Computed values

[DFT-r2SCAN] zirconium disilicide(110) surface in Fddd, no. 70, 8.8 Å thick layer: work function = 3.8 eV [experiment: ZrSi2 (Cmcm): work function 3.95 eV]
[PBE+D3] ordered Ge2.5Si0.5N4 in I-4, no. 82: computed widest gap near the Fermi level = 2.286 eV, computed gap between filled and empty levels = 2.286 eV